Compound & Space group & System & Method & Remark & Result \\
\hline
first transition state in the aqueous cleavage of the Si-O bond of SiF-O at a bridgehead of the cage Si(OSiH2O)3SiH (a cluster model of SiO2) by H3PO4 & - & 3 further explicit waters, etchant at 1 mol/L, associative path; at this point: Si-O forms & B3LYP-D4/C-PCM & - & Si(central)–O(leaving) bond length 1.650 Å; magnitude of the imaginary wavenumber 102 cm⁻¹; r(Si–O, forming) 2.183 Å; angle of the bond being formed to the leaving-group bond 83 degrees \\
RhSi (rhodium monosilicide) & Pnma, #62 & cobalt diffusing by the vacancy mechanism, Rh-site species + V_Rh pair, cell setting b < a < c, chemical-potential range cut off by elemental precipitation or spontaneous vacancies, stability against other compounds not imposed & optB86b-vdW on r2SCAN geometries & the same calculation in r2SCAN missed its lab check; an upper bound; diffusion in real samples may be far faster & Q with thermal equilibrium vacancies (Rh-rich limit) 5.52 eV; Q with thermal equilibrium vacancies (Si-rich limit) 3.95 eV \\
one Ru atom adsorbed on free-standing monolayer graphene with a pentagon-heptagon grain boundary of tilt angle 21.8° & - & - & HSE06+rVV10 on r2SCAN+rVV10 geometries & not checked against measurements & penetration barrier through the sheet from the most stable site 5.63 eV \\
polar Pca2₁ phase of Hf0.5Zr0.5O2 with 9.38 cat.% Ga and 9.38 cat.% V & - & unstressed, disorder represented by a single Hf13Zr13Ga3V3O64 quasirandom cell & HSE06 on r2SCAN+rVV10 geometries & not checked against measurements & calculated energy gap (counting any defect levels) 3.27 eV \\
S diffusion along the Σ9 (221)[1-10] symmetric tilt grain boundary in fcc Rh & - & - & DFT-PBEsol & the same calculation in r2SCAN missed its lab check; may depend on the cell's width & E_m^[11-4] (S interstitial/interstitialcy) 3.25 eV \\
uncovered (111) face of In2O3 in its bixbyite form & - & surface In atom (bonded to 5 O; 0.9 Å below the adsorbate-free surface's top heavy atom) beside intact adsorbed MoF6, adsorbate coverage of 0.56 per nm² & r2SCAN on r2SCAN+rVV10 geometries & partly dissociated, with a bond stretched by over 18%; at best metastable, as a reacted form is lower; a bond of the surface opens & ground-state Bader charge of In 1.90 e; final-state Bader charge of In, including the core-hole charge 2.33 e \\
amorphous ternary oxide containing gallium and zinc in a mole ratio of 5 to 1 & - & O atom (bonded to 3 Ga; 3.23 Å from the defect) at an O vacancy (charge +2; the missing O was bonded to 2 Ga and 1 Zn; nearest metals Ga at 1.8 Å, Zn at 2.4 Å, Ga at 2.5 Å, Ga at 3.2 Å and Ga at 3.5 Å) & DFT (r2SCAN) & not checked against measurements; a learned potential made the glass; without the cell's charged background, about 0.2 eV higher per unit of positive charge; with the core hole its sign may differ & initial-state O 1s binding energy relative to the average for oxygen in the defect-free film -0.14 eV; O 1s BE shift (initial state only, same atom, defective minus pristine) 0.20 eV \\
zb-AlN:Li,Ti with Li on 8.33% and Ti on 16.7% of cation sites & - & unstressed, disorder represented by a single Al36Ti8Li4N48 quasirandom cell & DFT-PBEsol & not checked against measurements & energy difference from the wurtzite phase, E − E_wurtzite 96.1 meV per formula unit \\
Cl diffusion along the Σ3(111)[1-10] symmetric tilt GB in fcc Ir & - & - & DFT-PBEsol & the same calculation in r2SCAN missed its lab check & [1-10] diffusion activation energy, migration plus any defect formation 3.09 eV; [11-2] diffusion activation energy, migration plus any defect formation 3.09 eV; change in diffusion activation energy from bulk to boundary (direction of lowest activation energy) -0.38 eV; activation energy in the easiest direction minus the bulk value, plus the segregation energy -0.77 eV \\
a-HfO2 (6.7 F/nm²) & - & C atom (bonded to 3 H and Si; one of 3 alike) of intact adsorbed SiMe3Cl, adsorbate coverage of 0.84 per nm² & PBEsol ΔSCF on r2SCAN+rVV10 geometries & its lab check passed, but had no case like this; one small patch, and a learned potential made the glass; the surface is metastable, as it has a lower form & BE(C 1s) relative to E_vac of the surface prior to adsorption (single-line experimental calibration) 290.44 eV \\
single N atom + free-standing monolayer h-BN with a 6-atom, one-ring pore and 6 rim atoms each terminated by one H & - & at its most stable site & r2SCAN+rVV10 & a lower state that displaces an atom of the sheet isn't counted & total magnetization 1 Bohr magnetons \\
CdF2(111) surface & - & reaction Cd* + 2 F* + 2 H(Me2amd)(g) → Cd vacancy + Cd(Me2amd)2(g) + 2 HF(g) (Me2amd = N,N'-dimethylacetamidinate) at a top Cd atom (originally bonded to 7 F), 1.50 nm² slab cell & rev-vdW-DF2//r2SCAN+rVV10 & r2SCAN+rVV10 missed its lab check on which materials etch & overall reaction energy per removed atom 3.75 eV \\
gas-phase oxidative addition Rh(MeCp) + SiH4 → RhH(MeCp)(SiH3) & - & - & CCSD(T)//ωB97X-D3(BJ) & the same calculation in ωB97M-V missed its lab check on transition metals' reaction enthalpies; a species has a lower isomer & Δ_rH(298 K) -190.2 kJ mol⁻¹ \\
As_Ga near the Al2O3/In0.5Ga0.5As(001) interface with As termination of the In0.5Ga0.5As & - & d = 2.3 Å into In0.5Ga0.5As, interface 1: upper As-term. In0.5Ga0.5As(001)/Al2O3 & HISS & one site in one model; one charge is only metastable; the same calculation in HSE06 missed its lab check & energy of the 0/-1 transition level relative to the valence-band edge of In0.5Ga0.5As 1.54 eV; energy of the 0/-2 transition level relative to the valence-band edge of In0.5Ga0.5As 1.25 eV; energy of the -1/-2 transition level relative to the valence-band edge of In0.5Ga0.5As 0.96 eV \\
amorphous ternary oxide containing gallium and zinc in a mole ratio of 1 to 1 & - & Zn atom (bonded to 5 O at 2.02 to 2.22 Å), defect-free, melt-quenched sample 5 & HSE06 on r2SCAN geometries & such values missed their lab check; a learned potential made the glass & zinc-67 quadrupolar coupling C_Q 11.5 MHz \\
the reaction ZrF* → Zr* + F* on Al-terminated D023-ZrAl3(110) & - & - & harmonic transition-state theory on rev-vdW-DF2 & this method missed its lab check on barriers & log₁₀ of the forward rate constant k_f (s⁻¹) at 200 °C -2.9; log₁₀ of the forward rate constant k_f (s⁻¹) at 300 °C -0.3; log₁₀ of the forward rate constant k_f (s⁻¹) at 400 °C 1.6; common logarithm of the rate constant of the back reaction in s⁻¹ per site, at 300 °C and unit coverages 6.6 \\